Simulation summary

| compound | method | remark | segregation energy from its most stable site in bulk Cu (negative if bound) [eV] |
|---|---|---|---|
| Cl grain boundary diffusion along the Σ9 (114)[1-10] symmetric tilt boundary in fcc Cu | RPBE | the same calculation in r2SCAN missed its lab check | -0.49 |